## a-InGaZnO4 cooled at a rate of 3 × 10¹² K/s, O atom (neighbours Ga at 1.83 Å (which has 4 O), Zn at 1.97 Å (5 O), In at 2.15 Å (5 O)), quenched sample no. 6, free of defects, convolved with a 1 eV broadening function, energies calibrated on the observed peak of ZnO
r2SCAN with half a core hole results
remark: not checked against measurements; a learned potential made the glass
σ_peak (O K-edge absorption, 1st of 2 peaks): 1.11 Mb
X-ray absorption cross-section σ at the 2nd of 2 O K-edge peaks: 1.12 Mb

## amorphous mixed oxide of indium, gallium and zinc in the atomic proportions 1:4:1, O atom (neighbours Ga at 1.83 Å (which has 4 O), Ga at 1.90 Å (5 O), Zn at 2.20 Å (5 O)), defect-free cell from quench 4, reconstructed into a lower-energy geometry, 1 eV spectral smearing, energy scale anchored to the experimental peak of ZnO
LAK with a full core hole on r2SCAN geometries results
remark: not checked against measurements; a learned potential made the glass
σ_peak (O K-edge absorption, 1st of 2 peaks): 1.44 Mb
X-ray absorption cross-section σ at the 2nd of 2 O K-edge peaks: 0.59 Mb

## amorphous mixed oxide of indium, gallium and zinc in the atomic proportions 10:1:1, O atom (neighbours Ga at 1.89 Å (which has 4 O), In at 2.19 Å (5 O), In at 2.20 Å (5 O), In at 2.51 Å (6 O)), quenched sample no. 5, free of defects, convolved with a 1 eV broadening function, energies calibrated on the observed peak of ZnO
r2SCAN with half a core hole results
remark: not checked against measurements; a learned potential made the glass
σ_peak (O K-edge absorption, 1st of 3 peaks): 0.88 Mb
X-ray absorption cross-section σ at the 2nd of 3 O K-edge peaks: 1.12 Mb
absolute height of the 3rd of 3 oxygen K-edge absorption peaks: 1.14 Mb

## amorphous In-Zn-O with In:Zn = 1:5, O atom (neighbours Zn at 1.96 Å (which has 4 O), Zn at 1.96 Å (4 O), Zn at 2.00 Å (4 O), Zn at 2.08 Å (5 O)), quenched sample no. 5, free of defects, convolved with a 1 eV broadening function, energies calibrated on the observed peak of ZnO
r2SCAN with a full core hole results
remark: not checked against measurements; a learned potential made the glass
σ_peak (O K-edge absorption, 1st of 2 peaks): 1.26 Mb
X-ray absorption cross-section σ at the 2nd of 2 O K-edge peaks: 0.49 Mb

## amorphous In-Zn-O with In:Zn = 1:3, O atom (of a hydroxyl; neighbours Zn at 2.09 Å (which has 4 O), In at 2.19 Å (6 O), In at 2.34 Å (6 O); H at 0.986 Å; 0.99 Å from the defect) at interstitial H (charge +1; as a hydroxyl; nearest metals Zn at 2.4 Å, Zn at 2.4 Å, Zn at 2.6 Å, In at 2.6 Å and In at 2.9 Å), broadened by 1 eV, energy scale aligned to the experimental peak of ZnO
r2SCAN with half a core hole results
remark: not checked against measurements; a learned potential made the glass
σ_peak (O K-edge absorption, 1st of 3 peaks): 1.01 Mb
X-ray absorption cross-section σ at the 2nd of 3 O K-edge peaks: 1.51 Mb
absolute height of the 3rd of 3 oxygen K-edge absorption peaks: 0.61 Mb

## amorphous In-Ga-Zn oxide (In:Ga:Zn = 4:1:1), O atom (neighbours Ga at 1.81 Å (which has 4 O), Zn at 1.96 Å (4 O), In at 2.11 Å (6 O)), defect-free, quenched sample 7, rearranged to a lower form, 1 eV broadening, energy scale calibrated to ZnO's measured peak
LAK with a full core hole on r2SCAN geometries results
remark: not checked against measurements; a learned potential made the glass
σ_peak (O K-edge absorption, 1st of 2 peaks): 0.88 Mb
X-ray absorption cross-section σ at the 2nd of 2 O K-edge peaks: 0.95 Mb

## amorphous Ga-Zn-O with Ga:Zn = 1:1, O atom (neighbours Ga at 1.81 Å (which has 4 O), Zn at 1.91 Å (4 O), Zn at 1.96 Å (4 O); 2.28 Å from the defect) at an O vacancy (charge +2; the missing O was bonded to 2 Ga and 1 Zn; nearest metals Ga at 2.0 Å, Ga at 2.1 Å, Zn at 2.1 Å, Ga at 2.2 Å and Ga at 3.2 Å), broadened by 1 eV, energy scale aligned to the experimental peak of ZnO
r2SCAN with a full core hole results
remark: not checked against measurements; a learned potential made the glass; includes a lasting rearrangement of the glass
σ_peak (O K-edge absorption, 1st of 2 peaks): 1.10 Mb
X-ray absorption cross-section σ at the 2nd of 2 O K-edge peaks: 0.46 Mb

## amorphous Ga-Zn-O with Ga:Zn = 1:2, O atom (neighbours Ga at 1.81 Å (which has 4 O), Zn at 1.90 Å (4 O), Zn at 1.95 Å (5 O)), quenched sample no. 2, free of defects, convolved with a 1 eV broadening function, energies calibrated on the observed peak of ZnO
r2SCAN with a full core hole results
remark: not checked against measurements; a learned potential made the glass
σ_peak (O K-edge absorption, 1st of 2 peaks): 1.06 Mb
X-ray absorption cross-section σ at the 2nd of 2 O K-edge peaks: 0.88 Mb